Simulation summary

MACE-MPA-0 (machine-learned potential) gives NiHf (R-3m) an energy relative to the P31m structure of 284.6 meV/atom.